According to r2SCAN meta-GGA, the (110) face of LaPt2SnP (lanthanum platinum tin phosphide) (P4/nmm) (8.9 Å thick) has a WF of 4.07 eV.
At the SevenNet-0 (machine-learned potential) level, In2Al4AsPSb4 (Cm) shows a bulk modulus B0 of 48 GPa.
At the HISS level, a (010) surface slab of Fe2PVO7 (~8 Å slab cut parallel to {11-20} of the hexagonal parent structure, with S occupying the outermost O sites) shows a CBM depth below vacuum of 4.99 eV.
At the TM level, a neutral silver vacancy defect (site 1 of 5) in Ag12InAl3 intermetallic (P4/mmm) (32-site supercell, all Δμ = 0 relative to the elemental phases) (remark: doubtful: it includes the strain energy of another functional's geometry) shows a formation enthalpy of 0.95 eV.
At the r²SCAN+SOC level, the (010) surface of Sc4BBr3Cl2 (C2/m) (7.2 Å film) shows a WF of 2.78 eV.
According to MACE-MPA-0 (machine-learned potential), boron-site silicon in calcite-type YbBO3 (substitution level 1/8) has a ΔE_sub of -2.04 eV.
At the DFT-LDA level, HfZrMoO6 (hafnium zirconium molybdenum oxide) (Cm) (remark: doubtful: it includes the strain energy of another functional's geometry) shows a ΔE_mix vs. C2/m Zr2MoO6 and C2/m Hf2MoO6 of -0.082 meV atom⁻¹.
At the MS-PBEl level, a (001) film of Sc2Ti2CBi2 (about 15 Å thick (on the ordered crystal's own axes)) shows a calculated VBM–CBM gap of 0.00 eV.